Calculated properties

cubic SrTiO₃ in Pm-3m, no. 221, bismuth atom occupying a strontium lattice site (Bi_Sr), 1-in-8 replacement by DFT (PBE) (remark: doubtful: it includes the strain energy of another functional's geometry) → ΔE_sub 5.57 eV
Mn₃Sn in P6₃/mmc, no. 194 by DFT (PBEsol) → volume per atom 13.2 Å³ per atom
Si4Ge3Sn in Cm by DFT (r2SCAN) → DOS near EF (about ±0.4 eV) 0.085 states/eV per atom
TiMo₃N₄ in P6₃/mmc, no. 194, neutral molybdenum antisite on the titanium site (Mo_Ti), vs. pure elements, 32 atoms/cell by DFT (PBE) → defect formation energy 2.24 eV
CdCr₂S₄ in I4₁/amd, no. 141, aluminum atom occupying a cadmium lattice site (Al_Cd), 1-in-4 replacement by LAK (remark: doubtful: the moment doesn't fit the electron count, so bands are partly filled on this k-mesh) → net spin magnetization integrated over the cell 24.89 Bohr magnetons, maximum local spin moment 3.162 Bohr magnetons
sinoite (Si₂N₂O), (010)-oriented surface, thickness t = 5.5 Å by DFT-LDA → valence band maximum below the vacuum level 6.43 eV
In₈TeSeS₆ in Cm, no. 8 by PET-OMAD-S (machine-learned potential) (remark: doubtful: it relaxed to a cell whose proportions differ from the given one's by over 8%) → isotropic aggregate VS 1.763 km/s, θD from the mean sound velocity 200.3 K
MgCdSnGeO₆ in R3, no. 146 by PBE+D3(BJ) → electron effective mass 0.22 m_0